First-principles data

Task: estimate the r2SCAN+rVV10 result for platinum(111) in contact with Sr-ended strontium zirconate (010).
Answer: spacing 2.40 Å

Task: estimate the r2SCAN result for Cl_i at the In$_{0.5}$Ga$_{0.5}$As/InP(001) heterointerface (1.43×10¹⁴/cm²) (remark: a nearly equal site gives another shift).
Answer: segregation energy (from the interior of In0.5Ga0.5As) 0.16 eV and shift of the band offsets (In0.5Ga0.5As less InP) -0.10 eV

Q: What does r2SCAN give for gallium nitride covered by Si$_{0.9}$Be$_{0.1}$O$_{1.9}$ (remark: a learned potential made the glass)?
A: The insulator density is 2.239 g/cm³ and the insulator's optical permittivity is 2.160.

Q: What does r2SCAN+rVV10 give for thallium(0001) in contact with brookite-type titanium dioxide (110)?
A: The spacing is 2.20 Å.

Q: What does r2SCAN with HSE06 band edges give for ZnZr on amorphous ZrO2 (remark: a learned potential made the glass; doubtful)?
A: The hole barrier is 4.121 eV.

Q: What does HSE06 + spin-orbit coupling give for InAs$_{1-x}$Sb$_x$ (x = 0.4375)/Zn$_{0.5625}$Cd$_{0.4375}$S$_{0.0625}$Te$_{0.9375}$, (110) orientation, at the in-plane lattice constant of InAs$_{0.5625}$Sb$_{0.4375}$ (remark: a layer has next to no gap; this method failed a lab check: barrier for electrons)?
A: The electron barrier from the first layer into the second is 0.950 eV.

Q: What does r2SCAN+rVV10 give for iron(110) in contact with diamond-type carbon(001)?
A: The spacing is 1.62 Å.

Q: What does r2SCAN with HSE06 band edges give for largely disordered CdPt on amorphous ZrO2 with 4.5 O/nm² between them (remark: a learned potential made the glass; doubtful)?
A: The hole barrier is 2.56 eV.

Q: What does r2SCAN+rVV10 give for AgMg(110) on SiC(11−20) (4H structure)?
A: The spacing is 2.02 Å.

Q: What does r2SCAN give for Zr in place of Ti at the interface of Ti5Si3(10-11) on Si(001) (0.56×10¹⁴ per cm²) (remark: an idealized interface; this method failed its lab check)?
A: The shift of the electron barrier (doped less clean) is -0.02 eV.

Q: What does HSE06 give for Se in place of As at the interface of Pt(001) on GaAs(001) (1.56×10¹⁴ per cm²) (remark: the reference site may not be converged; a lone dopant may differ; an idealized interface; the same calculation in r2SCAN failed its lab check on Si and Ge)?
A: The segregation energy (from the interior of GaAs) is -1.30 eV.

Q: What does r2SCAN with HSE06 band edges give for titanium trialuminide on a hafnium oxide substrate (remark: a learned potential made the glass; doubtful)?
A: The hole barrier is 4.365 eV.

Task: estimate the r2SCAN+rVV10 result for Fd-3m LaRh$_2$(111) on a C2/c tantalum pentoxide (100) substrate (remark: this method failed a lab check: work of separation).
Answer: work of separation 1.59 J/m²

Q: What does r2SCAN+rVV10 with HSE06 band edges give for Immm V3B4(001) on Fm-3m SrTe(100) (remark: this method failed a lab check: a barrier's change between two metals on one substrate)?
A: The electron barrier is 0.38 eV and the hole barrier is 1.82 eV.

Task: estimate the r2SCAN+rVV10 result for palladium(111) in contact with lanthanum indate (001) (remark: this method failed a lab check: a work of adhesion's change between two substrates).
Answer: work of separation 1.67 J/m², work of adhesion (at most twice the metal's surface energy) 1.67 J/m² and contact angle 97 degrees

Q: What does HSE06 give for interfacial Sc_Ti in the C49-TiSi$_2$(021)/Si(110) contact (1.19×10¹⁴/cm²) (remark: an idealized interface; the same calculation in r2SCAN failed its lab check)?
A: The electron barrier is 0.55 eV and the hole barrier is 0.60 eV.

Task: estimate the r2SCAN+rVV10 result for P-62m SrP(10-10) on a F-43m titanium nickel tin (110) substrate.
Answer: work of separation 1.95 J/m², shortest distance across 2.42 Å and interface dipole -2.00 eV

Q: What does r2SCAN+rVV10 give for I4/mmm indium(101) on a P6$_3$/mmc Ti$_2$AlN(0001) substrate?
A: The work of separation is 3.08 J/m², the shortest distance across is 2.83 Å and the contact potential is -0.92 eV.

Q: What does r2SCAN give for the Ti$_3$Cu$_4$/Ga$_2$AsP(110) interface?
A: The interface energy is -0.29 J/m².

Q: What does r2SCAN+rVV10 with HSE06 band edges give for I4/mmm Sr$_2$ZnN$_2$(001) grown on R-3m SmSI(0001) (remark: 4f levels left out)?
A: The valence offset (film less substrate) is 2.30 eV and the conduction offset (film less substrate) is 0.74 eV.

Q: What does r2SCAN+rVV10 give for P4/mbm V3B2(100) on Pmn21 Cu2MgSiSe4(110) (remark: this method failed a lab check: work of separation)?
A: The work of separation is 2.42 J/m².

Task: estimate the r2SCAN+rVV10 with HSE06 band edges result for Cu(111) on SiC(11−20) (4H structure).
Answer: electron barrier 1.59 eV
Experimentally, Cu on SiC has a Schottky barrier for electrons of 1.3 eV (300 K, n-type, highest reported value).

Q: What does r2SCAN+rVV10 give for P63/mmc Ti2AlN(0001) on I4/mmm Ba4As2O(101)?
A: The shortest distance across is 2.60 Å and the interface dipole is 3.55 eV.

Q: What does r2SCAN give for the Ti$_3$Pt/boron arsenide (001) interface?
A: The interface energy is 0.45 J/m².

Q: What does r2SCAN+rVV10 with HSE06 band edges give for I4/mmm Sr$_4$P$_2$O(001) grown on I4$_1$/a barium tungstate (001)?
A: The valence offset (film less substrate) is 4.02 eV and the conduction offset (film less substrate) is -0.29 eV.

Task: estimate the r2SCAN+rVV10 with HSE06 band edges result for P6$_3$mc gallium nitride (11-20) grown on P4$_2$/nmc hafnium oxide (100).
Answer: valence offset (film less substrate) 1.86 eV and conduction offset (film less substrate) -1.25 eV
When the interface of GaN with HfO2 is measured, the valence band offset is 0.3 eV (in size) and the conduction band offset is 1.7 eV (HfO2's edge is the higher, ALD HfO2, XPS).

Q: What does r2SCAN+rVV10 with HSE06 band edges give for Fm-3m strontium fluoride (110) grown on P-43m copper tantalum telluride (110)?
A: The valence offset (film less substrate) is -4.58 eV and the conduction offset (film less substrate) is 2.86 eV.

Q: What does r2SCAN+rVV10 give for Fd-3m LaRh2(111) on R-3m MgB9N(0001)?
A: The shortest distance across is 2.08 Å and the interface dipole is -1.30 eV.

Q: What does r2SCAN+rVV10 give for P2$_1$/m zirconium triselenide (001) on a P3$_1$21 tellurium(10-10) substrate?
A: The work of separation is 0.25 J/m², the shortest distance across is 3.57 Å and the interface dipole is -0.01 eV.

Q: What does r2SCAN give for the Si$_{0.75}$Ge$_{0.25}$/Si(110) heterojunction with As on an interfacial Ge or Si site (1.19×10¹⁴/cm²) (remark: the alloy is an ordered stand-in)?
A: The energy relative to the main interface site (in place of Si, in the interior of Si) is 0.02 eV, the energy relative to the main interface site (in place of Si, in the fifth atomic layer of Si) is 0.02 eV, the energy relative to the main interface site (in place of Si, in the third atomic layer of Si) is 0.02 eV, the energy relative to the main interface site (in place of Si, in the second atomic layer of Si) is 0.00 eV, the energy relative to the main interface site (in place of Si, in the first atomic layer of Si) is 0.01 eV and the energy relative to the main interface site (in place of Ge, in the first atomic layer of Si0.75Ge0.25) is 0.00 eV.

Task: estimate the r2SCAN+rVV10 with HSE06 band edges result for P4$_3$2$_1$2 silica(100) with a Cmce cobalt digermanide (201) overlayer (remark: this method failed a lab check: a barrier's change between two metals on one substrate).
Answer: electron barrier 3.73 eV and hole barrier 3.86 eV

Q: What does r2SCAN+rVV10 with HSE06 band edges give for Fm-3m calcium selenide (100) grown on P3$_1$21 tellurium(10-10)?
A: The valence offset (film less substrate) is -0.69 eV and the conduction offset (film less substrate) is 1.75 eV.